First-principles data

CdHgSe2 (P3m1, trigonal), (11-20) surface plane, film 6.5 angstroms in thickness; PET-OMat-S (machine-learned potential); γ_surf: 0.2 J/m^2
NbAs2 (C2/m), (010) surface, 6.8 Å film; PBEsol (remark: doubtful: it includes the strain energy of another functional's geometry); γ_surf: 1.8 J/m^2
InGaAl2P4 (Cm), (010) surface, 9.8 Å film; MACE-MPA-0 (machine-learned potential); γ_surf: 0.7 J/m^2
MgIn (P4/mmm, tetragonal), (101) surface plane, film 13.1 angstroms in thickness; PBEsol (remark: doubtful: it includes the strain energy of another functional's geometry); γ_surf: 0.6 J/m^2
Ti2N2O (Cmc21, orthorhombic), (010) surface plane, film 12.0 angstroms in thickness; LDA (remark: doubtful: it includes the strain energy of another functional's geometry); γ_surf: 1.6 J/m^2
α-Ga2O3, (0001) surface plane, film 9.1 angstroms in thickness; PBE; γ_surf: 0.9 J/m^2
pyrite-type SiP2 (Pa-3, cubic), (001) surface plane, film 8.5 angstroms in thickness; PBEsol; γ_surf: 0.7 J/m^2
Ta2As3P (Cm, monoclinic), (010) surface plane, film 10.0 angstroms in thickness; PBE (remark: doubtful: it includes the strain energy of another functional's geometry); γ_surf: 1.7 J/m^2